Simulation summary

Hf3C2F (space group P-3m1)
functional: HSE06
heat of formation: -1.28 eV/atom

BiInS3 (space group Cmc2_1)
functional: rVV10
heat of formation: -0.56 eV/atom

GePb10C (space group P3m1)
functional: BEEF-vdW
heat of formation: 0.58 eV/atom

GeSc2SeTe3 (space group R3m)
functional: rVV10
heat of formation: -0.94 eV/atom

GaB2N2Sb (space group P3m1)
functional: LDA
heat of formation: -0.05 eV/atom

Sr2BeP2 (space group Cmc2_1)
functional: HSE06
heat of formation: -1.00 eV/atom

NaAlSe2S (space group Cm)
functional: PET-OMAD-S (machine-learned potential)
heat of formation: -0.65 eV/atom

TiMoZnAl (space group Pmmm)
functional: LDA
remark: doubtful: it includes the strain energy of another functional's geometry
heat of formation: -0.26 eV/atom

KNa2P (space group Fm-3m)
functional: optPBE-vdW
heat of formation: -0.36 eV/atom

Ga4SbAsBi2 (space group I-4)
functional: LDA
remark: doubtful: it includes the strain energy of another functional's geometry
heat of formation: -0.08 eV/atom

MgYLu2O (space group P4/mmm)
functional: MS-PBEl
heat of formation: -1.12 eV/atom

TiNbMoGa (space group P4mm)
functional: r²SCAN
heat of formation: -0.36 eV/atom

Mn2FeZn (space group P4/mmm)
functional: AM05
heat of formation: 0.15 eV/atom

copper aluminium diselenide (space group P4_2/m)
functional: LDA
heat of formation: -0.39 eV/atom

CsNaPtH2 (space group R3m)
functional: r²SCAN
heat of formation: -0.29 eV/atom

SrCu2Sn (space group R-3m)
functional: HSE06
remark: doubtful: it includes the strain energy of another functional's geometry
heat of formation: -0.32 eV/atom